{"formula": "ZrSn₂C₃", "sg": "#44", "xc": "DFT (PBEsol)", "aggregate shear-wave velocity V_S [km s⁻¹]": 2.851, "θ_D from elastic constants [K]": 377.1}
{"formula": "Cs₂Ca₂Br₅Cl", "sg": "#38", "xc": "DFT (PBEsol)", "aggregate shear-wave velocity V_S [km s⁻¹]": 1.714, "θ_D from elastic constants [K]": 174.6}
{"formula": "Mg₃STe₂", "sg": "#44", "xc": "DFT (PBEsol)", "aggregate shear-wave velocity V_S [km s⁻¹]": 1.986, "θ_D from elastic constants [K]": 215.9}
{"formula": "Mg₃Zn₃S₂Se₂Te₂", "sg": "#1", "xc": "MACE-MPA-0 (machine-learned potential)", "aggregate shear-wave velocity V_S [km s⁻¹]": 2.216, "θ_D from elastic constants [K]": 249.1}